Relaxed structures from a DFT study of an adlayer of AlF on Rh(100)

They can include metastable forms and reference structures, such as a clean host or a free molecule. Learned potentials proposed many of the starting structures, and made any amorphous part.

A slab (Al4F4Rh80), relaxed in rev-vdW-DF2 with the first 48 atoms held:
88
Lattice="10.7803 0 0 0 10.7803 0 0 0 25" pbc="T T F"
Rh 0 0 6
Rh 2.695 0 6
Rh 5.39 0 6
Rh 8.085 0 6
Rh 0 2.695 6
Rh 2.695 2.695 6
Rh 5.39 2.695 6
Rh 8.085 2.695 6
Rh 0 5.39 6
Rh 2.695 5.39 6
Rh 5.39 5.39 6
Rh 8.085 5.39 6
Rh 0 8.085 6
Rh 2.695 8.085 6
Rh 5.39 8.085 6
Rh 8.085 8.085 6
Rh 1.347 1.347 7.906
Rh 4.043 1.347 7.906
Rh 6.738 1.347 7.906
Rh 9.433 1.347 7.906
Rh 1.347 4.043 7.906
Rh 4.043 4.043 7.906
Rh 6.738 4.043 7.906
Rh 9.433 4.043 7.906
Rh 1.347 6.738 7.906
Rh 4.043 6.738 7.906
Rh 6.738 6.738 7.906
Rh 9.433 6.738 7.906
Rh 1.347 9.433 7.906
Rh 4.043 9.433 7.906
Rh 6.738 9.433 7.906
Rh 9.433 9.433 7.906
Rh 0 0 9.811
Rh 2.695 0 9.811
Rh 5.39 0 9.811
Rh 8.085 0 9.811
Rh 0 2.695 9.811
Rh 2.695 2.695 9.811
Rh 5.39 2.695 9.811
Rh 8.085 2.695 9.811
Rh 0 5.39 9.811
Rh 2.695 5.39 9.811
Rh 5.39 5.39 9.811
Rh 8.085 5.39 9.811
Rh 0 8.085 9.811
Rh 2.695 8.085 9.811
Rh 5.39 8.085 9.811
Rh 8.085 8.085 9.811
Rh 1.358 1.347 11.723
Rh 4.043 1.347 11.738
Rh 6.727 1.348 11.723
Rh 1.358 4.043 11.723
Rh 4.043 4.043 11.738
Rh 6.728 4.043 11.723
Rh 1.358 6.738 11.723
Rh 4.043 6.738 11.738
Rh 6.727 6.738 11.723
Rh 1.358 9.433 11.723
Rh 4.043 9.433 11.738
Rh 6.727 9.433 11.723
Rh 9.433 1.347 11.753
Rh 9.433 4.043 11.753
Rh 9.433 6.738 11.753
Rh 9.433 9.433 11.753
Rh 0.024 0 13.605
Rh 2.698 0 13.556
Rh 5.387 0 13.556
Rh 8.061 0 13.604
Rh 0.024 2.695 13.604
Rh 2.698 2.695 13.556
Rh 5.388 2.695 13.556
Rh 8.062 2.695 13.604
Rh 0.024 5.39 13.605
Rh 2.698 5.39 13.556
Rh 5.387 5.39 13.556
Rh 8.062 5.39 13.605
Rh 0.024 8.085 13.605
Rh 2.698 8.085 13.556
Rh 5.387 8.085 13.556
Rh 8.061 8.085 13.605
Al 9.433 1.348 15.297
Al 9.434 4.043 15.297
Al 9.434 6.737 15.297
Al 9.431 9.433 15.297
F 9.433 0 16.572
F 9.434 2.696 16.572
F 9.436 5.39 16.572
F 9.432 8.084 16.572

A slab (Al4F4Rh80), relaxed in rev-vdW-DF2 with the first 48 atoms held:
88
Lattice="10.7803 0 0 0 10.7803 0 0 0 25" pbc="T T F"
Rh 0 0 6
Rh 2.695 0 6
Rh 5.39 0 6
Rh 8.085 0 6
Rh 0 2.695 6
Rh 2.695 2.695 6
Rh 5.39 2.695 6
Rh 8.085 2.695 6
Rh 0 5.39 6
Rh 2.695 5.39 6
Rh 5.39 5.39 6
Rh 8.085 5.39 6
Rh 0 8.085 6
Rh 2.695 8.085 6
Rh 5.39 8.085 6
Rh 8.085 8.085 6
Rh 1.347 1.347 7.906
Rh 4.043 1.347 7.906
Rh 6.738 1.347 7.906
Rh 9.433 1.347 7.906
Rh 1.347 4.043 7.906
Rh 4.043 4.043 7.906
Rh 6.738 4.043 7.906
Rh 9.433 4.043 7.906
Rh 1.347 6.738 7.906
Rh 4.043 6.738 7.906
Rh 6.738 6.738 7.906
Rh 9.433 6.738 7.906
Rh 1.347 9.433 7.906
Rh 4.043 9.433 7.906
Rh 6.738 9.433 7.906
Rh 9.433 9.433 7.906
Rh 0 0 9.811
Rh 2.695 0 9.811
Rh 5.39 0 9.811
Rh 8.085 0 9.811
Rh 0 2.695 9.811
Rh 2.695 2.695 9.811
Rh 5.39 2.695 9.811
Rh 8.085 2.695 9.811
Rh 0 5.39 9.811
Rh 2.695 5.39 9.811
Rh 5.39 5.39 9.811
Rh 8.085 5.39 9.811
Rh 0 8.085 9.811
Rh 2.695 8.085 9.811
Rh 5.39 8.085 9.811
Rh 8.085 8.085 9.811
Rh 1.348 1.347 11.748
Rh 4.043 1.348 11.722
Rh 6.737 1.348 11.748
Rh 9.433 1.348 11.723
Rh 1.347 4.043 11.723
Rh 4.043 4.042 11.748
Rh 6.737 4.043 11.722
Rh 9.432 4.043 11.748
Rh 1.347 6.738 11.748
Rh 4.043 6.738 11.723
Rh 6.738 6.737 11.748
Rh 9.433 6.738 11.722
Rh 1.348 9.433 11.722
Rh 4.042 9.433 11.748
Rh 6.738 9.433 11.723
Rh 9.433 9.432 11.748
Rh 2.695 0 13.563
Rh 5.382 0.008 13.57
Rh 8.085 0 13.615
Rh 0 2.695 13.615
Rh 2.703 2.687 13.57
Rh 5.39 2.695 13.563
Rh 8.077 2.703 13.57
Rh 2.695 5.391 13.615
Rh 5.398 5.382 13.57
Rh 8.085 5.39 13.563
Rh 10.772 5.398 13.57
Rh 0 8.085 13.563
Rh 2.687 8.094 13.57
Rh 5.391 8.085 13.614
Rh 8.094 8.077 13.571
Rh 0.008 10.772 13.57
Al 9.433 1.347 15.289
Al 1.348 4.043 15.289
Al 4.042 6.736 15.289
Al 6.739 9.434 15.289
F 9.432 1.349 16.941
F 1.348 4.044 16.942
F 4.041 6.737 16.941
F 6.738 9.432 16.941

A slab (Al6F6Rh80), relaxed in rev-vdW-DF2 with the first 48 atoms held:
92
Lattice="10.7803 0 0 0 10.7803 0 0 0 25" pbc="T T F"
Rh 0 0 6
Rh 2.695 0 6
Rh 5.39 0 6
Rh 8.085 0 6
Rh 0 2.695 6
Rh 2.695 2.695 6
Rh 5.39 2.695 6
Rh 8.085 2.695 6
Rh 0 5.39 6
Rh 2.695 5.39 6
Rh 5.39 5.39 6
Rh 8.085 5.39 6
Rh 0 8.085 6
Rh 2.695 8.085 6
Rh 5.39 8.085 6
Rh 8.085 8.085 6
Rh 1.347 1.347 7.906
Rh 4.043 1.347 7.906
Rh 6.738 1.347 7.906
Rh 9.433 1.347 7.906
Rh 1.347 4.043 7.906
Rh 4.043 4.043 7.906
Rh 6.738 4.043 7.906
Rh 9.433 4.043 7.906
Rh 1.347 6.738 7.906
Rh 4.043 6.738 7.906
Rh 6.738 6.738 7.906
Rh 9.433 6.738 7.906
Rh 1.347 9.433 7.906
Rh 4.043 9.433 7.906
Rh 6.738 9.433 7.906
Rh 9.433 9.433 7.906
Rh 0 0 9.811
Rh 2.695 0 9.811
Rh 5.39 0 9.811
Rh 8.085 0 9.811
Rh 0 2.695 9.811
Rh 2.695 2.695 9.811
Rh 5.39 2.695 9.811
Rh 8.085 2.695 9.811
Rh 0 5.39 9.811
Rh 2.695 5.39 9.811
Rh 5.39 5.39 9.811
Rh 8.085 5.39 9.811
Rh 0 8.085 9.811
Rh 2.695 8.085 9.811
Rh 5.39 8.085 9.811
Rh 8.085 8.085 9.811
Rh 4.044 1.348 11.729
Rh 6.723 1.348 11.716
Rh 1.345 4.036 11.733
Rh 6.727 4.044 11.716
Rh 9.432 4.046 11.742
Rh 4.055 4.056 11.715
Rh 1.345 6.744 11.733
Rh 4.055 6.724 11.715
Rh 6.727 6.736 11.716
Rh 9.432 6.734 11.742
Rh 4.044 9.433 11.729
Rh 6.723 9.433 11.716
Rh 1.347 1.337 11.755
Rh 9.445 1.344 11.76
Rh 1.347 9.444 11.756
Rh 9.445 9.436 11.76
Rh 2.726 2.721 13.538
Rh 5.388 2.699 13.546
Rh 2.704 5.39 13.546
Rh 2.726 8.059 13.538
Rh 5.388 8.082 13.546
Rh 2.729 0 13.635
Rh 5.395 0 13.551
Rh 8.047 0 13.569
Rh 8.053 2.697 13.579
Rh 0.011 5.39 13.597
Rh 5.386 5.39 13.552
Rh 8.064 5.39 13.602
Rh 8.053 8.083 13.578
Rh 0.002 2.714 13.67
Rh 0.002 8.066 13.67
Rh 0.003 0 13.829
Al 1.515 1.501 15.289
Al 9.398 4.04 15.322
Al 9.398 6.74 15.322
Al 1.515 9.279 15.289
Al 9.243 1.346 15.361
Al 9.243 9.434 15.361
F 9.051 0 16.614
F 9.212 2.712 16.593
F 9.459 5.39 16.578
F 9.212 8.069 16.593
F 1.427 1.644 16.948
F 1.428 9.136 16.948

A slab (Al6F6Rh80), relaxed in rev-vdW-DF2 with the first 48 atoms held:
92
Lattice="10.7803 0 0 0 10.7803 0 0 0 25" pbc="T T F"
Rh 0 0 6
Rh 2.695 0 6
Rh 5.39 0 6
Rh 8.085 0 6
Rh 0 2.695 6
Rh 2.695 2.695 6
Rh 5.39 2.695 6
Rh 8.085 2.695 6
Rh 0 5.39 6
Rh 2.695 5.39 6
Rh 5.39 5.39 6
Rh 8.085 5.39 6
Rh 0 8.085 6
Rh 2.695 8.085 6
Rh 5.39 8.085 6
Rh 8.085 8.085 6
Rh 1.347 1.347 7.906
Rh 4.043 1.347 7.906
Rh 6.738 1.347 7.906
Rh 9.433 1.347 7.906
Rh 1.347 4.043 7.906
Rh 4.043 4.043 7.906
Rh 6.738 4.043 7.906
Rh 9.433 4.043 7.906
Rh 1.347 6.738 7.906
Rh 4.043 6.738 7.906
Rh 6.738 6.738 7.906
Rh 9.433 6.738 7.906
Rh 1.347 9.433 7.906
Rh 4.043 9.433 7.906
Rh 6.738 9.433 7.906
Rh 9.433 9.433 7.906
Rh 0 0 9.811
Rh 2.695 0 9.811
Rh 5.39 0 9.811
Rh 8.085 0 9.811
Rh 0 2.695 9.811
Rh 2.695 2.695 9.811
Rh 5.39 2.695 9.811
Rh 8.085 2.695 9.811
Rh 0 5.39 9.811
Rh 2.695 5.39 9.811
Rh 5.39 5.39 9.811
Rh 8.085 5.39 9.811
Rh 0 8.085 9.811
Rh 2.695 8.085 9.811
Rh 5.39 8.085 9.811
Rh 8.085 8.085 9.811
Rh 4.043 1.346 11.744
Rh 9.433 1.346 11.744
Rh 1.348 4.054 11.716
Rh 4.043 4.056 11.714
Rh 6.738 4.054 11.716
Rh 9.433 4.056 11.714
Rh 1.347 6.74 11.735
Rh 4.043 6.72 11.707
Rh 6.738 6.74 11.735
Rh 9.433 6.72 11.707
Rh 1.347 9.43 11.744
Rh 4.043 9.441 11.745
Rh 6.738 9.43 11.744
Rh 9.433 9.441 11.745
Rh 1.347 1.337 11.766
Rh 6.738 1.338 11.766
Rh 2.7 5.392 13.549
Rh 5.385 5.392 13.549
Rh 8.09 5.392 13.549
Rh 10.776 5.392 13.549
Rh 2.7 2.729 13.581
Rh 5.385 2.729 13.582
Rh 8.09 2.729 13.582
Rh 10.775 2.729 13.582
Rh 2.707 8.059 13.559
Rh 5.378 8.059 13.558
Rh 8.097 8.059 13.558
Rh 10.769 8.059 13.558
Rh 2.699 10.774 13.687
Rh 5.387 10.774 13.687
Rh 8.089 10.774 13.687
Rh 10.777 10.774 13.687
Al 4.043 1.41 15.34
Al 9.433 1.41 15.34
Al 1.348 1.504 15.338
Al 6.738 1.505 15.338
Al 1.347 9.272 15.263
Al 6.738 9.272 15.262
F 2.699 1.556 16.593
F 5.387 1.555 16.593
F 8.089 1.555 16.594
F 10.777 1.556 16.593
F 1.347 9.383 16.927
F 6.738 9.383 16.927

A slab (Al6F6Rh80), relaxed in rev-vdW-DF2 with the first 48 atoms held:
92
Lattice="10.7803 0 0 0 10.7803 0 0 0 25" pbc="T T F"
Rh 0 0 6
Rh 2.695 0 6
Rh 5.39 0 6
Rh 8.085 0 6
Rh 0 2.695 6
Rh 2.695 2.695 6
Rh 5.39 2.695 6
Rh 8.085 2.695 6
Rh 0 5.39 6
Rh 2.695 5.39 6
Rh 5.39 5.39 6
Rh 8.085 5.39 6
Rh 0 8.085 6
Rh 2.695 8.085 6
Rh 5.39 8.085 6
Rh 8.085 8.085 6
Rh 1.347 1.347 7.906
Rh 4.043 1.347 7.906
Rh 6.738 1.347 7.906
Rh 9.433 1.347 7.906
Rh 1.347 4.043 7.906
Rh 4.043 4.043 7.906
Rh 6.738 4.043 7.906
Rh 9.433 4.043 7.906
Rh 1.347 6.738 7.906
Rh 4.043 6.738 7.906
Rh 6.738 6.738 7.906
Rh 9.433 6.738 7.906
Rh 1.347 9.433 7.906
Rh 4.043 9.433 7.906
Rh 6.738 9.433 7.906
Rh 9.433 9.433 7.906
Rh 0 0 9.811
Rh 2.695 0 9.811
Rh 5.39 0 9.811
Rh 8.085 0 9.811
Rh 0 2.695 9.811
Rh 2.695 2.695 9.811
Rh 5.39 2.695 9.811
Rh 8.085 2.695 9.811
Rh 0 5.39 9.811
Rh 2.695 5.39 9.811
Rh 5.39 5.39 9.811
Rh 8.085 5.39 9.811
Rh 0 8.085 9.811
Rh 2.695 8.085 9.811
Rh 5.39 8.085 9.811
Rh 8.085 8.085 9.811
Rh 1.35 1.339 11.736
Rh 9.433 1.349 11.746
Rh 4.051 1.36 11.724
Rh 6.723 1.351 11.722
Rh 1.347 4.037 11.719
Rh 4.04 4.041 11.743
Rh 6.734 4.036 11.714
Rh 1.351 6.748 11.742
Rh 4.051 6.725 11.732
Rh 6.726 6.734 11.721
Rh 9.435 6.736 11.748
Rh 1.347 9.438 11.733
Rh 4.04 9.432 11.741
Rh 6.732 9.44 11.709
Rh 9.435 4.044 11.755
Rh 9.442 9.432 11.765
Rh 2.715 0.019 13.559
Rh 5.39 0.004 13.552
Rh 8.051 0.003 13.58
Rh 0.018 2.702 13.603
Rh 2.697 2.693 13.555
Rh 5.389 2.692 13.556
Rh 8.063 2.694 13.604
Rh 0.016 5.384 13.604
Rh 2.694 5.375 13.57
Rh 5.392 5.384 13.574
Rh 8.066 5.391 13.601
Rh 2.712 8.081 13.601
Rh 5.404 8.088 13.564
Rh 8.055 8.084 13.578
Rh 0.013 0.008 13.691
Rh 0.002 8.078 13.684
Al 9.399 1.345 15.324
Al 9.429 4.042 15.308
Al 4.033 6.748 15.261
Al 9.395 6.74 15.324
Al 1.509 9.427 15.277
Al 9.276 9.435 15.341
F 9.204 0.013 16.587
F 9.445 2.699 16.577
F 9.438 5.387 16.575
F 9.21 8.075 16.586
F 4.097 6.699 16.921
F 1.338 9.467 16.937

A slab (Al6F6Rh80), relaxed in rev-vdW-DF2 with the first 48 atoms held:
92
Lattice="10.7803 0 0 0 10.7803 0 0 0 25" pbc="T T F"
Rh 0 0 6
Rh 2.695 0 6
Rh 5.39 0 6
Rh 8.085 0 6
Rh 0 2.695 6
Rh 2.695 2.695 6
Rh 5.39 2.695 6
Rh 8.085 2.695 6
Rh 0 5.39 6
Rh 2.695 5.39 6
Rh 5.39 5.39 6
Rh 8.085 5.39 6
Rh 0 8.085 6
Rh 2.695 8.085 6
Rh 5.39 8.085 6
Rh 8.085 8.085 6
Rh 1.347 1.347 7.906
Rh 4.043 1.347 7.906
Rh 6.738 1.347 7.906
Rh 9.433 1.347 7.906
Rh 1.347 4.043 7.906
Rh 4.043 4.043 7.906
Rh 6.738 4.043 7.906
Rh 9.433 4.043 7.906
Rh 1.347 6.738 7.906
Rh 4.043 6.738 7.906
Rh 6.738 6.738 7.906
Rh 9.433 6.738 7.906
Rh 1.347 9.433 7.906
Rh 4.043 9.433 7.906
Rh 6.738 9.433 7.906
Rh 9.433 9.433 7.906
Rh 0 0 9.811
Rh 2.695 0 9.811
Rh 5.39 0 9.811
Rh 8.085 0 9.811
Rh 0 2.695 9.811
Rh 2.695 2.695 9.811
Rh 5.39 2.695 9.811
Rh 8.085 2.695 9.811
Rh 0 5.39 9.811
Rh 2.695 5.39 9.811
Rh 5.39 5.39 9.811
Rh 8.085 5.39 9.811
Rh 0 8.085 9.811
Rh 2.695 8.085 9.811
Rh 5.39 8.085 9.811
Rh 8.085 8.085 9.811
Rh 6.735 1.336 11.739
Rh 1.35 1.366 11.699
Rh 4.044 1.355 11.733
Rh 9.433 1.353 11.741
Rh 1.362 4.043 11.722
Rh 4.047 4.043 11.742
Rh 6.727 4.043 11.732
Rh 9.43 4.043 11.75
Rh 1.35 6.719 11.7
Rh 4.044 6.73 11.733
Rh 6.735 6.75 11.739
Rh 9.433 6.732 11.741
Rh 1.359 9.433 11.709
Rh 4.048 9.433 11.753
Rh 6.728 9.433 11.759
Rh 9.422 9.433 11.759
Rh 2.672 0.018 13.545
Rh 2.672 8.067 13.545
Rh 0.034 0.006 13.565
Rh 5.366 0.02 13.645
Rh 0.024 2.694 13.602
Rh 2.695 2.696 13.553
Rh 5.387 2.703 13.562
Rh 8.071 2.699 13.601
Rh 0.024 5.392 13.602
Rh 2.695 5.389 13.553
Rh 5.387 5.383 13.562
Rh 8.071 5.387 13.601
Rh 0.034 8.08 13.566
Rh 5.366 8.065 13.645
Rh 8.099 0.015 13.678
Rh 8.099 8.07 13.677
Al 9.483 1.348 15.325
Al 9.435 4.043 15.303
Al 9.482 6.737 15.324
Al 3.836 9.433 15.26
Al 6.718 9.433 15.274
Al 9.638 9.433 15.347
F 9.728 0.018 16.579
F 9.424 2.7 16.576
F 9.421 5.386 16.576
F 9.724 8.067 16.579
F 3.719 9.428 16.919
F 7.045 9.44 16.916

A slab (Al8F8Rh80), relaxed in rev-vdW-DF2 with the first 48 atoms held:
96
Lattice="10.7803 0 0 0 10.7803 0 0 0 25" pbc="T T F"
Rh 0 0 6
Rh 2.695 0 6
Rh 5.39 0 6
Rh 8.085 0 6
Rh 0 2.695 6
Rh 2.695 2.695 6
Rh 5.39 2.695 6
Rh 8.085 2.695 6
Rh 0 5.39 6
Rh 2.695 5.39 6
Rh 5.39 5.39 6
Rh 8.085 5.39 6
Rh 0 8.085 6
Rh 2.695 8.085 6
Rh 5.39 8.085 6
Rh 8.085 8.085 6
Rh 1.347 1.347 7.906
Rh 4.043 1.347 7.906
Rh 6.738 1.347 7.906
Rh 9.433 1.347 7.906
Rh 1.347 4.043 7.906
Rh 4.043 4.043 7.906
Rh 6.738 4.043 7.906
Rh 9.433 4.043 7.906
Rh 1.347 6.738 7.906
Rh 4.043 6.738 7.906
Rh 6.738 6.738 7.906
Rh 9.433 6.738 7.906
Rh 1.347 9.433 7.906
Rh 4.043 9.433 7.906
Rh 6.738 9.433 7.906
Rh 9.433 9.433 7.906
Rh 0 0 9.811
Rh 2.695 0 9.811
Rh 5.39 0 9.811
Rh 8.085 0 9.811
Rh 0 2.695 9.811
Rh 2.695 2.695 9.811
Rh 5.39 2.695 9.811
Rh 8.085 2.695 9.811
Rh 0 5.39 9.811
Rh 2.695 5.39 9.811
Rh 5.39 5.39 9.811
Rh 8.085 5.39 9.811
Rh 0 8.085 9.811
Rh 2.695 8.085 9.811
Rh 5.39 8.085 9.811
Rh 8.085 8.085 9.811
Rh 1.334 1.348 11.707
Rh 9.447 1.348 11.707
Rh 1.334 4.043 11.707
Rh 9.447 4.043 11.707
Rh 1.334 6.738 11.707
Rh 9.447 6.738 11.707
Rh 1.334 9.433 11.707
Rh 9.447 9.433 11.707
Rh 4.057 1.348 11.756
Rh 6.724 1.347 11.756
Rh 4.057 4.043 11.756
Rh 6.724 4.043 11.756
Rh 4.057 6.737 11.756
Rh 6.724 6.738 11.756
Rh 4.057 9.433 11.756
Rh 6.724 9.433 11.756
Rh 0 0 13.538
Rh 0 2.695 13.539
Rh 0 5.39 13.538
Rh 0 8.085 13.538
Rh 2.654 0 13.563
Rh 8.126 0 13.563
Rh 2.654 2.695 13.564
Rh 8.126 2.695 13.564
Rh 2.654 5.39 13.562
Rh 8.126 5.39 13.562
Rh 2.654 8.085 13.563
Rh 8.127 8.085 13.563
Rh 5.39 0 13.794
Rh 5.39 2.695 13.791
Rh 5.39 5.39 13.795
Rh 5.391 8.085 13.79
Al 3.817 1.347 15.343
Al 6.964 1.347 15.343
Al 3.818 4.042 15.344
Al 6.965 4.043 15.343
Al 3.817 6.737 15.343
Al 6.964 6.737 15.343
Al 3.816 9.433 15.343
Al 6.963 9.433 15.343
F 3.716 0 16.623
F 7.065 0 16.623
F 3.722 2.695 16.624
F 7.061 2.696 16.623
F 3.715 5.391 16.623
F 7.067 5.39 16.623
F 3.721 8.086 16.622
F 7.06 8.085 16.623

A slab (Al8F8Rh80), relaxed in rev-vdW-DF2 with the first 48 atoms held:
96
Lattice="10.7803 0 0 0 10.7803 0 0 0 25" pbc="T T F"
Rh 0 0 6
Rh 2.695 0 6
Rh 5.39 0 6
Rh 8.085 0 6
Rh 0 2.695 6
Rh 2.695 2.695 6
Rh 5.39 2.695 6
Rh 8.085 2.695 6
Rh 0 5.39 6
Rh 2.695 5.39 6
Rh 5.39 5.39 6
Rh 8.085 5.39 6
Rh 0 8.085 6
Rh 2.695 8.085 6
Rh 5.39 8.085 6
Rh 8.085 8.085 6
Rh 1.347 1.347 7.906
Rh 4.043 1.347 7.906
Rh 6.738 1.347 7.906
Rh 9.433 1.347 7.906
Rh 1.347 4.043 7.906
Rh 4.043 4.043 7.906
Rh 6.738 4.043 7.906
Rh 9.433 4.043 7.906
Rh 1.347 6.738 7.906
Rh 4.043 6.738 7.906
Rh 6.738 6.738 7.906
Rh 9.433 6.738 7.906
Rh 1.347 9.433 7.906
Rh 4.043 9.433 7.906
Rh 6.738 9.433 7.906
Rh 9.433 9.433 7.906
Rh 0 0 9.811
Rh 2.695 0 9.811
Rh 5.39 0 9.811
Rh 8.085 0 9.811
Rh 0 2.695 9.811
Rh 2.695 2.695 9.811
Rh 5.39 2.695 9.811
Rh 8.085 2.695 9.811
Rh 0 5.39 9.811
Rh 2.695 5.39 9.811
Rh 5.39 5.39 9.811
Rh 8.085 5.39 9.811
Rh 0 8.085 9.811
Rh 2.695 8.085 9.811
Rh 5.39 8.085 9.811
Rh 8.085 8.085 9.811
Rh 1.347 1.347 11.712
Rh 6.738 1.348 11.712
Rh 1.347 4.043 11.712
Rh 6.737 4.043 11.712
Rh 1.347 6.738 11.712
Rh 6.737 6.738 11.712
Rh 1.347 9.433 11.712
Rh 6.738 9.433 11.712
Rh 4.043 1.348 11.759
Rh 9.433 1.348 11.759
Rh 4.043 4.043 11.759
Rh 9.433 4.043 11.759
Rh 4.043 6.738 11.759
Rh 9.433 6.738 11.759
Rh 4.043 9.433 11.759
Rh 9.433 9.433 11.759
Rh 0.021 0 13.605
Rh 2.674 0 13.604
Rh 5.412 0 13.605
Rh 8.064 0 13.606
Rh 0.021 2.695 13.605
Rh 2.673 2.695 13.605
Rh 5.411 2.695 13.605
Rh 8.063 2.695 13.605
Rh 0.021 5.39 13.605
Rh 2.674 5.39 13.605
Rh 5.412 5.39 13.605
Rh 8.064 5.39 13.605
Rh 0.021 8.085 13.605
Rh 2.674 8.086 13.605
Rh 5.411 8.085 13.605
Rh 8.063 8.085 13.604
Al 4.042 1.347 15.295
Al 9.433 1.347 15.296
Al 4.042 4.043 15.296
Al 9.433 4.042 15.295
Al 4.042 6.737 15.296
Al 9.432 6.737 15.296
Al 4.042 9.432 15.296
Al 9.431 9.433 15.296
F 4.043 -0.001 16.573
F 9.433 0 16.574
F 4.042 2.695 16.573
F 9.435 2.694 16.572
F 4.042 5.389 16.573
F 9.434 5.39 16.573
F 4.043 8.084 16.573
F 9.431 8.084 16.573

A slab (Al10F10Rh80), relaxed in rev-vdW-DF2 with the first 48 atoms held:
100
Lattice="10.7803 0 0 0 10.7803 0 0 0 25" pbc="T T F"
Rh 0 0 6
Rh 2.695 0 6
Rh 5.39 0 6
Rh 8.085 0 6
Rh 0 2.695 6
Rh 2.695 2.695 6
Rh 5.39 2.695 6
Rh 8.085 2.695 6
Rh 0 5.39 6
Rh 2.695 5.39 6
Rh 5.39 5.39 6
Rh 8.085 5.39 6
Rh 0 8.085 6
Rh 2.695 8.085 6
Rh 5.39 8.085 6
Rh 8.085 8.085 6
Rh 1.347 1.347 7.906
Rh 4.043 1.347 7.906
Rh 6.738 1.347 7.906
Rh 9.433 1.347 7.906
Rh 1.347 4.043 7.906
Rh 4.043 4.043 7.906
Rh 6.738 4.043 7.906
Rh 9.433 4.043 7.906
Rh 1.347 6.738 7.906
Rh 4.043 6.738 7.906
Rh 6.738 6.738 7.906
Rh 9.433 6.738 7.906
Rh 1.347 9.433 7.906
Rh 4.043 9.433 7.906
Rh 6.738 9.433 7.906
Rh 9.433 9.433 7.906
Rh 0 0 9.811
Rh 2.695 0 9.811
Rh 5.39 0 9.811
Rh 8.085 0 9.811
Rh 0 2.695 9.811
Rh 2.695 2.695 9.811
Rh 5.39 2.695 9.811
Rh 8.085 2.695 9.811
Rh 0 5.39 9.811
Rh 2.695 5.39 9.811
Rh 5.39 5.39 9.811
Rh 8.085 5.39 9.811
Rh 0 8.085 9.811
Rh 2.695 8.085 9.811
Rh 5.39 8.085 9.811
Rh 8.085 8.085 9.811
Rh 1.347 1.348 11.701
Rh 6.738 1.347 11.738
Rh 4.043 4.043 11.729
Rh 6.738 4.01 11.72
Rh 9.433 4.043 11.729
Rh 1.347 4.075 11.72
Rh 1.347 6.738 11.738
Rh 6.738 6.738 11.701
Rh 1.347 9.4 11.72
Rh 4.043 9.433 11.729
Rh 9.433 9.433 11.729
Rh 6.738 9.465 11.72
Rh 4.05 1.348 11.758
Rh 9.426 1.348 11.758
Rh 4.035 6.738 11.758
Rh 9.44 6.738 11.758
Rh 0.03 2.697 13.56
Rh 2.665 2.697 13.56
Rh 5.42 5.388 13.56
Rh 8.055 5.388 13.56
Rh 5.42 8.087 13.56
Rh 8.056 8.087 13.56
Rh 0.03 10.778 13.56
Rh 2.665 10.778 13.56
Rh 5.375 2.712 13.678
Rh 8.1 2.712 13.678
Rh 2.71 5.374 13.678
Rh 10.765 5.374 13.678
Rh 2.71 8.102 13.678
Rh 10.765 8.102 13.678
Rh 5.375 10.764 13.678
Rh 8.1 10.764 13.678
Al 3.819 1.347 15.326
Al 6.738 1.347 15.266
Al 9.656 1.347 15.326
Al 4.042 4.043 15.34
Al 9.432 4.043 15.34
Al 1.348 6.737 15.266
Al 4.266 6.738 15.326
Al 9.209 6.738 15.326
Al 4.042 9.433 15.34
Al 9.433 9.433 15.34
F 3.766 2.707 16.586
F 9.709 2.707 16.586
F 4.319 5.378 16.586
F 9.156 5.378 16.586
F 4.319 8.097 16.586
F 9.156 8.097 16.586
F 3.766 10.768 16.586
F 9.709 10.768 16.586
F 6.736 1.349 16.944
F 1.346 6.738 16.944
